Simulation summary

hydroxylated α-cristobalite SiO$_{2}$(101) (single silanols, 4.9 OH/nm²), reaction O-SiH(NMe2)(OH)* + H2O → O-SiH(OH)2* + HNMe2 (co-reactant's ligand exchange; following O-H* + SiH(NMe2)3 → O-SiH(NMe2)2* + HNMe2 and then O-SiH(NMe2)2* + H2O → O-SiH(NMe2)(OH)* + HNMe2; the grafted Si is bonded to one O of the surface), 1.63 nm² surface cell | r2SCAN+rVV10 | E$_{HOMO}$ (slab, vs. vacuum, before reaction): -6.51 eV | slab LUMO energy relative to vacuum before the reaction step: -1.28 eV | outward dipole change Δμ per cell (TS − initial surface): 0.20 e Å
one F atom on substrate-free graphene with a hexagonal six-vacancy cluster and N_C substitutions at its 6 rim sites | RPBE-D3(0) on r2SCAN+rVV10 geometries (remark: barely checked against measurements) | energy required to remove the atom from its most stable site to the free-atom state: 1.49 eV | deepest-site energy referenced to half the gas-phase F$_{2}$ energy, negative if favorable: -0.52 eV | energy of the deepest site relative to adsorption on the pristine sheet: 0.04 eV
sinoite (disilicon dinitride oxide), interstitial He ($\mathrm{He_{i}}$) diffusion, path: the lowest for long-range travel along one line, charge 0 | DFT-PBEsol (remark: not checked against measurements) | activation energy for migration: 0.21 eV | migration volume (positive if pressure raises the barrier): 1.4 Å^3 | strain derivative of the migration barrier for biaxial strain in the (001) plane (tensile positive): -20 meV/% | slope of the hopping barrier versus tensile strain for uniaxial loading along [100]: 5 meV/%
amorphous 1:3:6 indium-gallium-zinc oxide, In atom (bonded to 6 O; 3.83 Å from the defect) at an O vacancy (charge +2; the missing O was bonded to 1 Ga and 2 Zn; nearest metals Zn at 2.3 Å, Zn at 2.4 Å, Ga at 2.5 Å, Zn at 2.9 Å and Ga at 3.0 Å) | DFT-r2SCAN (remark: not checked against measurements; a learned potential made the glass; without the cell's charged background, about 0.2 eV higher per unit of positive charge; with the core hole its sign may differ) | initial-state In 1s core-level binding energy shift relative to the In average in the defect-free film: 0.22 eV | initial-state contribution to the In 1s binding energy shift, referenced to the same atom with no defect present: 0.24 eV
bulk CaO crystal (Fm-3m), etch reaction CaO(s) + 2 HCl(g) + CO(g) → CaCl2(CO)(g) + H2O(g) | HSE06-D3(BJ)//r2SCAN+rVV10 (remark: only r2SCAN+rVV10 has a lab check's verdict) | overall reaction energy, normalized per atom removed: 0.66 eV
Si–N bond rupture upon HF attack on the silicon nitride model compound Si(OH)$_{3}$-NH$_{2}$ in aqueous media, A-type (associative) path, +1 explicit H2O, 1 M etchant | LC-ωPBE-D3(BJ)/SMD//B3LYP-D4 (remark: this method missed its lab check; another of the molecules may react from a side branch more easily; ωB97M-V's Si-N barriers are far below those from measured etch rates) | Gibbs free energy of activation ΔG‡ at 25 °C for the greatest climb from the reactants or any previously reached minimum: 30.5 kJ/mol | base-10 logarithm of the per-bond Eyring rate in s⁻¹ at 25 °C and an etchant concentration of 1 mol L⁻¹: 7.5
amorphous In-Zn-O with In:Zn = 2:1, In atom (bonded to 6 O; 2.71 Å from the defect) at interstitial H (charge +1; as a hydroxyl; nearest metals In at 2.6 Å, In at 2.7 Å, In at 2.7 Å, Zn at 2.8 Å and In at 2.9 Å) | HSE06 on r2SCAN geometries (remark: such values missed their lab check, which had only other elements; a learned potential made the glass; includes a lasting rearrangement of the glass) | ¹¹⁵In C_Q: 105 MHz
amorphous In-Ga-O with In:Ga = 1:2, O atom (bonded to 2 In and 1 Ga; to 1 In and 2 Ga without the defect; 3.20 Å from the defect) at an O vacancy holding one H (charge -1; as H on metal; the missing O was bonded to 3 Ga; nearest metals Ga at 1.6 Å, Ga at 2.1 Å, Ga at 2.9 Å, In at 3.1 Å and In at 3.4 Å) | LAK on r2SCAN geometries (remark: such values missed their lab check; a learned potential made the glass; metals trap two of the electrons, and in HSE06 such forms are almost never as stable as charge +1; includes a lasting rearrangement of the glass; the sign means little, as η is near 1) | C_Q(¹⁷O): -4.78 MHz
ordered AlSb$_{0.5}$As$_{0.5}$ (P$\bar{4}$m2), I substituting for Sb, chemically ordered alloy | r2SCAN+rVV10 with HSE06 band edges (remark: a charge may not be stable; such peaks were too low in GaN) | photoluminescence peak energy for radiative recombination of a valence-band hole with the defect in charge state +1: 0.66 eV
wurtzite AlN (P63mc), B on Al's site next to interstitial N, charge 0, spin 1/2, about Cs symmetry, nucleus: Al with 5 N at 1.92 to 2.07 Å, 2.07 Å from the atom with the most spin | DFT-HSE06 (remark: the isotropic part lacks core polarization) | smallest-magnitude principal component of A(²⁷Al): -9.08 MHz | intermediate-magnitude principal component of A(²⁷Al): -10.7 MHz | largest-magnitude principal value of the ²⁷Al hyperfine tensor: -10.7 MHz
hexagonal La2O3 (P-3m1), Sr on La's site next to Zr on La's site, charge 0, atom: Sr with 7 O at 2.42 to 2.97 Å, part of the defect | DFT-r2SCAN | ground-state Bader charge of Sr: 1.58 e
the transition state of the gas-phase oxidative addition IrCl(CO)3 + CH3CH2I → Ir(C2H5)ClI(CO)3, singlet path | ωB97X-D3(BJ) | imaginary frequency ν‡ (absolute value): 482 cm-1 | Hirshfeld charge of the first reactant fragment: -0.08 e